Computed values

* monoclinic FePd₃Ni₂ in #10: r²SCAN longitudinal sound velocity vl (polycrystalline) 5.320 km/s, transverse wave speed cT in a polycrystalline solid 2.742 km/s, θD from the mean sound velocity 387.3 K
* NiPdAuZn in Pmmm: r²SCAN longitudinal sound velocity vl (polycrystalline) 4.372 km/s, transverse wave speed cT in a polycrystalline solid 2.091 km/s, θD from the mean sound velocity 290.3 K
* La6CSb2 in Fm-3m: MACE-MPA-0 (machine-learned potential) longitudinal sound velocity vl (polycrystalline) 2.928 km/s, transverse wave speed cT in a polycrystalline solid 1.421 km/s, θD from the mean sound velocity 155.9 K
* tetragonal Zr₆In₄AlGa in #139: GGA-PBEsol longitudinal sound velocity vl (polycrystalline) 4.802 km/s, transverse wave speed cT in a polycrystalline solid 2.590 km/s, θD from the mean sound velocity 315.4 K
* cubic Y₂Ni₆B in #225: MACE-MPA-0 (machine-learned potential) (remark: doubtful: the cell is unstable against strain in DFT) longitudinal sound velocity vl (polycrystalline) 4.821 km/s, transverse wave speed cT in a polycrystalline solid 2.153 km/s, θD from the mean sound velocity 303.6 K
* K2PdH6 in Fm-3m: HSE longitudinal sound velocity vl (polycrystalline) 3.501 km/s, transverse wave speed cT in a polycrystalline solid 1.992 km/s, θD from the mean sound velocity 265.7 K
* cubic LiNbCoAl in #216: HSE longitudinal sound velocity vl (polycrystalline) 7.083 km/s, transverse wave speed cT in a polycrystalline solid 4.188 km/s, θD from the mean sound velocity 591.3 K
* cubic Co₅Se₈ in #216: SevenNet-l3i5 (machine-learned potential) longitudinal sound velocity vl (polycrystalline) 3.369 km/s, transverse wave speed cT in a polycrystalline solid 1.571 km/s, θD from the mean sound velocity 199.0 K
* cubic KBaHgSb in #216: PET-OMat-S (machine-learned potential) longitudinal sound velocity vl (polycrystalline) 2.691 km/s, transverse wave speed cT in a polycrystalline solid 1.605 km/s, θD from the mean sound velocity 158.8 K
* tetragonal CoPt₂Pd in #123: GGA-PBEsol longitudinal sound velocity vl (polycrystalline) 4.839 km/s, transverse wave speed cT in a polycrystalline solid 2.520 km/s, θD from the mean sound velocity 349.4 K
* HfIr3 in Pm-3m: SevenNet-0 (machine-learned potential) longitudinal sound velocity vl (polycrystalline) 4.228 km/s, transverse wave speed cT in a polycrystalline solid 1.746 km/s, θD from the mean sound velocity 235.3 K
* monoclinic Li₂CdSiTe₂Se₂ in #5: LDA longitudinal sound velocity vl (polycrystalline) 3.447 km/s, transverse wave speed cT in a polycrystalline solid 1.692 km/s, θD from the mean sound velocity 192.1 K
* monoclinic VSi₂O₆ in #15: GGA-PBEsol longitudinal sound velocity vl (polycrystalline) 7.659 km/s, transverse wave speed cT in a polycrystalline solid 4.286 km/s, θD from the mean sound velocity 631.4 K
* RuPdZnGa in F-43m: PET-MAD-S 1.6 (machine-learned potential) longitudinal sound velocity vl (polycrystalline) 5.380 km/s, transverse wave speed cT in a polycrystalline solid 2.926 km/s, θD from the mean sound velocity 407.3 K
* monoclinic Ag₃ScAl₂O₆ in #12: GGA-PBEsol longitudinal sound velocity vl (polycrystalline) 6.141 km/s, transverse wave speed cT in a polycrystalline solid 2.994 km/s, θD from the mean sound velocity 440.4 K
* orthorhombic Pt₆Ni₅Zn in #71: GGA-PBEsol longitudinal sound velocity vl (polycrystalline) 4.750 km/s, transverse wave speed cT in a polycrystalline solid 2.404 km/s, θD from the mean sound velocity 341.0 K